Simulation summary

| Compound | Case | Method | Remark | Initial-state O 1s binding-energy shift (relative to its element's mean in the defect-free film) [eV] | Initial-state O 1s binding-energy shift (relative to the same atom without the defect) [eV] |
|---|---|---|---|---|---|
| amorphous InGaZnO4 | O atom (bonded to 1 In and 2 Zn; 3.50 Å from the defect) at an O vacancy (charge +2; the missing O was bonded to 2 In and 1 Zn; nearest metals Zn at 2.0 Å, In at 2.1 Å, In at 2.3 Å, Zn at 2.7 Å and Zn at 3.1 Å) | DFT (r2SCAN) | not checked against measurements; a learned potential made the glass; without the cell's charged background, about 0.2 eV higher per unit of positive charge; with the core hole its sign may differ | -0.53 | 0.03 |